{"compound": "AuCu3-type ScIn₃", "space_group": "Pm3̄m", "system": "-1.5% biaxial strain in (111), no Poisson relaxation", "method": "r²SCAN", "remark": "doubtful", "D(E) averaged from about 0.2 eV below to about 0.2 eV above EF [states/eV per atom]": 0.473, "average electron speed at the Fermi level [10⁵ m/s]": 6.020}
{"compound": "Ga1 Ni6 Sn1", "space_group": "P6̄m2", "system": "biaxial ε∥ = +2.4%, (0001) plane", "method": "r²SCAN", "remark": "doubtful", "D(E) averaged from about 0.2 eV below to about 0.2 eV above EF [states/eV per atom]": 0.759}
{"compound": "copper", "method": "GGA-PBE", "D(E) averaged from about 0.2 eV below to about 0.2 eV above EF [states/eV per atom]": 0.287, "average electron speed at the Fermi level [10⁵ m/s]": 11.33}
{"compound": "HfTa2NbC4", "space_group": "Cmmm", "system": "+3% uniaxial strain along [100]", "method": "GGA-PBE", "D(E) averaged from about 0.2 eV below to about 0.2 eV above EF [states/eV per atom]": 0.303, "strain energy [meV/atom]": 14.01, "uniaxial normal stress (compression negative) [GPa]": 12.92}
{"compound": "Cs2 F6 Mo1 Zn1", "space_group": "Fm3̄m", "method": "GGA-PBE", "D(E) averaged from about 0.2 eV below to about 0.2 eV above EF [states/eV per atom]": 0.766, "spin polarization P close to the Fermi level [%]": 100, "elastic stiffness coefficient c11 [GPa]": 19.43, "elastic stiffness coefficient c12 [GPa]": 9.09, "elastic stiffness coefficient c44 [GPa]": 0.13}
{"compound": "Sn1 Te4 W1", "space_group": "P3m1", "method": "r²SCAN+rVV10", "D(E) averaged from about 0.2 eV below to about 0.2 eV above EF [states/eV per atom]": 0.444}
{"compound": "La3 Si7", "space_group": "Cmmm", "system": "at the lattice parameters of La₃Ge₇", "method": "PBE+D3(BJ)", "D(E) averaged from about 0.2 eV below to about 0.2 eV above EF [states/eV per atom]": 0.555}
{"compound": "Cd1 Pb1 S1 Se1", "space_group": "P4/mmm", "method": "LDA", "D(E) averaged from about 0.2 eV below to about 0.2 eV above EF [states/eV per atom]": 0.163, "average electron speed at the Fermi level [10⁵ m/s]": 6.371}
{"compound": "cupric oxide", "space_group": "P4₂/mmc", "system": "+1.5% biaxial strain in (001), no Poisson relaxation", "method": "r²SCAN", "D(E) averaged from about 0.2 eV below to about 0.2 eV above EF [states/eV per atom]": 0.541, "average electron speed at the Fermi level [10⁵ m/s]": 3.035}
{"compound": "Be5 Zn1", "space_group": "P6/mmm", "system": "at the lattice parameters of Be₅Sc", "method": "RPBE", "D(E) averaged from about 0.2 eV below to about 0.2 eV above EF [states/eV per atom]": 0.220}
{"compound": "Mo1 Si4 Ti1", "space_group": "F222", "method": "GGA-PBE", "D(E) averaged from about 0.2 eV below to about 0.2 eV above EF [states/eV per atom]": 0.358}
{"compound": "iridium", "method": "r²SCAN", "D(E) averaged from about 0.2 eV below to about 0.2 eV above EF [states/eV per atom]": 0.904, "average electron speed at the Fermi level [10⁵ m/s]": 7.982}
{"compound": "Hf1 Si4 V2 Zr1", "space_group": "Pmmm", "method": "optB86b-vdW", "D(E) averaged from about 0.2 eV below to about 0.2 eV above EF [states/eV per atom]": 0.569}
{"compound": "Cu5 Ni1", "space_group": "C2/m", "system": "+2% biaxial strain in (001), no Poisson relaxation", "method": "WC", "D(E) averaged from about 0.2 eV below to about 0.2 eV above EF [states/eV per atom]": 0.435}
{"compound": "Hf2Ti2CN3", "space_group": "R3m", "method": "GGA-PBEsol", "D(E) averaged from about 0.2 eV below to about 0.2 eV above EF [states/eV per atom]": 0.344}
{"compound": "A15 V3Ge", "space_group": "Pm-3n", "system": "+3% uniaxial strain along [111]", "method": "TPSS", "D(E) averaged from about 0.2 eV below to about 0.2 eV above EF [states/eV per atom]": 1.425}